Simulation summary

Task: estimate the r2SCAN ΔSCF on r2SCAN+rVV10 geometries result for a surface Hf atom (bonded to 5 O and N, and to S of the adsorbate; 1.3 Å below the adsorbate-free surface's top heavy atom) beside intact adsorbed H2S on aminated monoclinic HfO2(001) (bridging NH2: 3.8 nm⁻², bridging OH: 3.8 nm⁻²) (coverage 0.95 per nm²) (remark: its lab check passed, but had no case like this; the surface is metastable, as it has a lower form; its calibration, in a metal, may not carry over; less sure for a transition metal in a compound).
Answer: BE(Hf 4f7/2) relative to E_vac of the surface prior to adsorption (single-line experimental calibration) 20.61 eV